Computed values

When tetragonal SrHg3Ga in I4mm, tetragonal is calculated with HSEsol, the calculated band gap is 0.0 eV.
We ran vdW-DF-cx on orthorhombic In4AlP3Sb2 in Imm2, orthorhombic (at 8 GPa) and found that its calculated smallest direct gap is 0.510 eV.